## amorphous GaZnO_x (Ga/Zn = 1/5), Zn atom (bonded to 3 O; to 4 O without the defect; 2.71 Å from the defect) at interstitial H (charge +1; as a hydroxyl; nearest metals Zn at 2.5 Å, Zn at 2.6 Å, Zn at 2.6 Å, Zn at 2.7 Å and Zn at 2.7 Å)
LAK on r2SCAN geometries results
remark: such values missed their lab check; a learned potential made the glass; includes a lasting rearrangement of the glass
zinc-67 quadrupolar coupling C_Q: 50.1 MHz

## amorphous In-Zn oxide (In:Zn = 1:2), O atom (bonded to 2 In and 2 Zn at 1.87 to 2.17 Å), defect-free, quenched sample 4
LAK on r2SCAN geometries results
remark: such values missed their lab check; a learned potential made the glass
¹⁷O quadrupolar coupling constant C_Q: 1.01 MHz